First-principles data

formula	symmetry	theory	average volume per atom [A^3/atom]
F10K3N6P5	#148	DFT-r2SCAN	14
BiO3Sb	#14	r2SCAN+rVV10	16
B3LaMgSi	#123	DFT-r2SCAN	15
H2Si	#63	r2SCAN+rVV10	13